Simulation summary

Formula  Method  r²SCAN fraction of the positive part of CTE(300 K) compensated by modes with γ$_{i}$ < 0 [%]  Direction-averaged CLTE at 300 K (full QHA with r2SCAN) [ppm/K]  (∂P/∂T)_V (high-T limit, r2SCAN) [MPa/K]
A15 Nb$_{3}$Au  r2SCAN  0.00  8.6  4.71